A surface O atom (bonded to 3 Ru, and to Ti of the adsorbate; 0.1 Å above the adsorbate-free surface's top heavy atom) beside intact adsorbed Ti(NMe2)4 on Ru(0001) slab with an ordered (2×2) overlayer of O adatoms in threefold hcp positions (¼ monolayer) (θ = 0.99 nm⁻²) was studied in r2SCAN+rVV10, where its smallest bonded O–Ru distance equals 1.98 angstrom, its d_max(O–Ru) equals 2.08 angstrom and its distance from surface O to the bonded Ti atom of the adsorbate equals 1.97 angstrom.